Calculated properties

Q: What does r²SCAN+rVV10 give for rhombohedral Y₈SbAs₃Te₄ (space group R3̄m)?
A: The G-modulus is 44.7 GPa, the elastic modulus is 111 GPa, the Poisson ratio is 0.24, the density is 5.95 g/cc, the incompressibility K is 71.8 GPa and the universal anisotropy index (5G_V/GR + KV/KR − 6) is 1.1.

Q: What does DFT-r2SCAN give for monoclinic Sc₆GeSe₂S₃ (space group C2/m)?
A: The G-modulus is 58.7 GPa, the elastic modulus is 145 GPa, the Poisson ratio is 0.24, the density is 4.32 g/cc, the incompressibility K is 92.8 GPa and the universal anisotropy index (5G_V/GR + KV/KR − 6) is 0.60.